{"compound": "amorphous SiO2 film surface with an areal OH density of 4.1/nm²", "system": "MoCl5 adsorbed on a full inhibitor layer of octylphosphonic acid (bound by OctPO3H2 + OH* → PC8H18O3* + H2O; 4.1 per nm²), less one molecule per cell,, 1.45 nm² cell, gas at 10 Pa", "method": "transition-state theory on rev-vdW-DF2//r2SCAN+rVV10", "remark": "not checked against measurements; one patch of a glass that a learned potential made; the reference layer relaxed to a lower form; the slab has a lower form; with estimated vibrations", "log10(equilibrium coverage) of the molecularly adsorbed species at 400 °C, as a fraction of sites and with reactions neglected": -7.9}
{"compound": "amorphous HfO2 film surface with an areal OH density of 6.7/nm²", "system": "tris(methylcyclopentadienyl)yttrium adsorbed on a full inhibitor layer of (dimethylamino)trimethylsilane (bound by SiMe3(NMe2) + H* → SiC3H9* + C2H7N; 2.5 per nm²), less one molecule per cell,, 1.19 nm² cell, gas at 10 Pa", "method": "transition-state theory on HSE06-D3(BJ)//r2SCAN+rVV10", "remark": "not checked against measurements; one patch of a glass that a learned potential made; with estimated vibrations", "log10(equilibrium coverage) of the molecularly adsorbed species at 250 °C, as a fraction of sites and with reactions neglected": -3.2}
{"compound": "clean TiN(100) surface", "system": "MoCl5 adsorbed on a full inhibitor layer of phenol (bound by phenol → C6H5O* + ½ H2; 5.6 per nm²), less one molecule per cell,, 1.78 nm² cell, gas at 10 Pa", "method": "transition-state theory on optB88-vdW//r2SCAN+rVV10", "remark": "not checked against measurements; each molecule is taken to wait as the bound ion; its electronic state is in doubt; the adsorbed precursor has a lower state, perhaps behind a barrier; the adsorbed precursor is ionized, so this holds only at about one per cell; with estimated vibrations", "log10(equilibrium coverage) of the molecularly adsorbed species at 400 °C, as a fraction of sites and with reactions neglected": -0.2}
{"compound": "clean (111) facet of Cu", "system": "dimethylbis(methylcyclopentadienyl)hafnium adsorbed on a full inhibitor layer of butanethiol (bound by BuSH → C4H9S* + ½ H2; 6.1 per nm²), less one molecule per cell,, 1.48 nm² cell, gas at 10 Pa", "method": "transition-state theory on optB88-vdW//r2SCAN+rVV10", "remark": "not checked against measurements; with estimated vibrations", "log10(equilibrium coverage) of the molecularly adsorbed species at 250 °C, as a fraction of sites and with reactions neglected": -6.6}